Calculated properties

[MACE-MPA-0 (machine-learned potential)] tetragonal perovskite SrSnO3, external pressure of 7.5 GPa: ΔH relative to Pm-3m = -43.12 meV per atom